Crystal, Space group, Method, G-modulus [GPa], Modulus of elasticity in tension [GPa]
rhombohedral CuBa2O2Br, R-3m, r2SCAN+rVV10, 15, 41
cubic MgCu26 intermetallic, Fm-3m, r2SCAN, 60, 159
cubic HfSi31 (hafnium silicide), I-43m, r2SCAN, 53, 134
hexagonal ScAuAl intermetallic, P-62c, r2SCAN, 40, 108
β-V2O5, -, r2SCAN+rVV10, 48, 115
hexagonal ScAuSi (scandium gold silicide), P-6m2, r2SCAN, 74, 185